SrPdAuGa2 (Cmme) / rev-vdW-DF2 / density of states within about 0.4 eV of the Fermi level 0.500 states/eV per atom
B2 PdAl (Pm-3m), vanadium-on-Al substitution, 1/16 substitution / PBEsol / density of states within about 0.4 eV of the Fermi level 0.419 states/eV per atom / spin polarisation near the Fermi level 16.52 % / net spin moment of the cell 3.038 μB / largest spin moment on one atom 2.185 μB
ZrTaIr6 (P4/mmm), neutral Ir vacancy (site 1 of 2), 32-atom cell / r2SCAN / density of states within about 0.4 eV of the Fermi level 0.606 states/eV per atom
In2 Ni1 Te4 (I-4), Pt-on-Ni substitution, 1/5 substitution / r2SCAN+rVV10 / density of states within about 0.4 eV of the Fermi level 0.711 states/eV per atom
Hf3 Si8 Ti5 (Pm), Al-on-Si substitution (site 7 of 8), 6.25% Al substitution / PBEsol / density of states within about 0.4 eV of the Fermi level 0.387 states/eV per atom
Mg3 Pt2 Zr1 (Pmc21) / HSE12s / density of states within about 0.4 eV of the Fermi level 0.432 states/eV per atom
Mo2 Re1 S5 Te1 (Cm) / rVV10 / density of states within about 0.4 eV of the Fermi level 0.359 states/eV per atom
Ge3 Ir4 La2 Zn1 (P-4m2), neutral H interstitial, 30 atoms/cell / HISS / density of states within about 0.4 eV of the Fermi level 0.399 states/eV per atom
ThSi2-type YSi2, Ge-on-Si substitution, 1/20 substitution / r2SCAN / density of states within about 0.4 eV of the Fermi level 0.408 states/eV per atom
Bi1 Sc2 Te3 Y2 (Cmmm) / PBEsol / density of states within about 0.4 eV of the Fermi level 0.614 states/eV per atom / shear modulus (Hill average) 30.02 GPa / Young's modulus (Hill average) 78.29 GPa / highest zone-centre vibration of the computed cell 194.5 cm⁻¹ / energy of mixing from Sc4BiTe3 and Y4BiTe3 in the Cmmm structure 23.18 meV/atom / Poisson's ratio (Hill average) 0.304
Ba1 Cu5 P2 Pd1 (P4/mmm) / HISS / density of states within about 0.4 eV of the Fermi level 0.172 states/eV per atom
CaMg5Sc4 (P4/mmm), neutral Mg vacancy (site 2 of 3), 40-atom cell / HSE06 / density of states within about 0.4 eV of the Fermi level 0.783 states/eV per atom
Pd1 Sn1 Zr1 (P63/mmc), neutral Pd on the Sn site, 36 atoms/cell / PBEsol / density of states within about 0.4 eV of the Fermi level 0.549 states/eV per atom
Hf1 N3 Zr5 (Cmmm), neutral Hf-site vacancy, 36 atoms/cell / vdW-DF2 / density of states within about 0.4 eV of the Fermi level 0.599 states/eV per atom
Ta2Nb4As3P3 (Cm), Mo substituting for Nb (site 1 of 4), 1 in 12 / HSE06 / density of states within about 0.4 eV of the Fermi level 0.203 states/eV per atom
C2 Ge2 Si3 Sn1 (P3m1), neutral Ge on the Si site (site 1 of 6), 48 atoms/cell / rMS-RPBEl / density of states within about 0.4 eV of the Fermi level 0.107 states/eV per atom
Ni1 Rh2 S4 (I41/amd), Co-on-Ni substitution, 1/4 substitution / r2SCAN / density of states within about 0.4 eV of the Fermi level 0.593 states/eV per atom
Sc1 Zn2 (P6/mmm), neutral Zn-site vacancy, 36 atoms/cell / LDA / density of states within about 0.4 eV of the Fermi level 0.723 states/eV per atom
Ca1 Rh2 Si2 (I4/mmm), Ga-on-Si substitution, 1/10 substitution / optB88-vdW / density of states within about 0.4 eV of the Fermi level 0.347 states/eV per atom
Cu2 In1 Mg1 (P63/mmc) / r2SCAN+SOC / density of states within about 0.4 eV of the Fermi level 0.281 states/eV per atom
Fe3 Pt1 (Pm-3n), W-on-Fe substitution, 1/24 substitution / r2SCAN+rVV10 / density of states within about 0.4 eV of the Fermi level 0.536 states/eV per atom / spin polarisation near the Fermi level -44.85 % / net spin moment of the cell 69.47 μB / largest spin moment on one atom 3.103 μB
Co2 Pu1 (Fd-3m), Ru-on-Co substitution, 6.25% Ru substitution / r2SCAN / density of states within about 0.4 eV of the Fermi level 1.427 states/eV per atom / spin polarisation near the Fermi level 25.40 % / net spin moment of the cell 48.91 μB / largest spin moment on one atom 4.422 μB
C49 TiSi2 (Cmcm), neutral Ti vacancy, 30-atom cell / HSE06 / density of states within about 0.4 eV of the Fermi level 0.215 states/eV per atom
La5AuSn2 (Pbam) / HSE06 / density of states within about 0.4 eV of the Fermi level 0.679 states/eV per atom / shear modulus (Hill average) 26.37 GPa / Young's modulus (Hill average) 66.97 GPa / Poisson's ratio (Hill average) 0.270
Nb3 Ru1 V8 (R3m) / optB88-vdW / density of states within about 0.4 eV of the Fermi level 0.981 states/eV per atom
As1 Ge3 La1 Rh6 (P-6m2), Pb-on-Ge substitution, 1/9 substitution / rVV10 / density of states within about 0.4 eV of the Fermi level 0.417 states/eV per atom
Al1 Mg6 Zn1 (P3m1), neutral Mg on the Zn site, 72 atoms/cell / HSE06 / density of states within about 0.4 eV of the Fermi level 0.347 states/eV per atom
Au3 Bi1 Sr2 (Fmmm) / PBEsol / density of states within about 0.4 eV of the Fermi level 0.318 states/eV per atom
Co1 Fe4 Ga2 (R-3m), Os-on-Fe substitution (next to 3 Co, 7 Fe and 4 Ga), 1/16 substitution / r2SCAN+rVV10 / density of states within about 0.4 eV of the Fermi level 0.610 states/eV per atom / spin polarisation near the Fermi level -39.48 % / largest spin moment on one atom 2.749 μB
Al2 La3 O7 (I4/mmm), Ce-on-La substitution (9-fold site), 1/12 substitution / PBEsol (remark: doubtful) / density of states within about 0.4 eV of the Fermi level 0.291 states/eV per atom
Ge1 Mn4 Si1 V2 (P4/mmm), neutral vanadium-site vacancy (site 1 of 2), 32 atoms/cell / PBEsol / density of states within about 0.4 eV of the Fermi level 0.669 states/eV per atom / spin polarisation near the Fermi level -48.10 % / net spin moment of the cell 12.75 μB / largest spin moment on one atom 1.508 μB
Nb2 S8 Sn1 Zr1 (P3m1), Cu-on-Sn substitution, 1/4 substitution / HSE06+D3(BJ) / density of states within about 0.4 eV of the Fermi level 0.330 states/eV per atom